Calculated properties

thermal atomic layer deposition of Co on Co(0001) from CoCl2 and Al(CH3)3, with CoCl2 dosed first, doses: 10 Pa for 2 s then 100 Pa for 10 s, with 5 s purges by a mean-field microkinetic model on rev-vdW-DF2 (worse than guessing on published processes) (remark: this model missed its lab check; growth may be false or begin too cold, as the functionals may put it too far downhill; saturation is unsure, as dense layers rebuild the surface; no growth of Co, with solid C favoured) => net Co growth per cycle (300 °C) 0.00 atoms/nm², net Co growth per cycle (400 °C) 0.039 atoms/nm²